According to PBEsol, tetragonal TiNbWAl₅ (space group P4/mmm) has a lowest zone-center optical phonon frequency (negative if imaginary) of 121.0 cm⁻¹.